We ran r2SCAN+rVV10 on AlSCl (space group No. 12) and found that its mean atomic volume is 23.6 Å3/atom.